crystal; system; method; remark; result
aqueous SiF3-OSi(OH)3 + OH⁻ reaction (Si–O cleavage, SiO2 cluster model); 1 extra explicit H2O, 1 M etchant, associative mechanism; LC-ωPBE-D3(BJ)/SMD//B3LYP-D4; "this method missed its lab check; the change with temperature is unreliable; with so few waters the barrier may be far off"; base-10 logarithm of the per-bond Eyring rate in s⁻¹ at 80 °C and an etchant concentration of 1 mol L⁻¹ -0.2
aqueous cleavage of the Si-H bond of Si(OSiH3)(SiH3)2-H (a cluster model of silicon's native oxide) by acid hydrolysis with H3O⁺; 3 additional explicit water molecules, 1 M etchant, direct pathway without adduct formation; LC-ωPBE-D3(BJ)/SMD//B3LYP-D4; "this method missed its lab check; the change with temperature is unreliable; a structure keeps a stray imaginary mode; probably too high, as the hydronium must stay beside the bond"; "base-10 logarithm of the per-bond Eyring rate in s⁻¹ at 80 °C and an etchant concentration of 1 mol L⁻¹ -7.8; base-10 logarithm of the per-bond Eyring rate in s⁻¹ at 160 °C and an etchant concentration of 1 mol L⁻¹ -5.8"